| crystal | system | method | remark | defect formation energy in charge state -1 [eV] |
|---|---|---|---|---|
| hydrogen interstitial close to the amorphous HfO$_2$/amorphous InGaZnO$_4$ interface | 1.7 Å into the amorphous HfO2 from interface 1, bonded to 1 O at charge +1, bonded to 1 O at charge -1, Fermi level at the VBM of amorphous InGaZnO4, against H2 molecules | HISS | one site in one model; the H stays a proton, with its electrons on the stack's own atoms; not checked against measurements | 3.36 |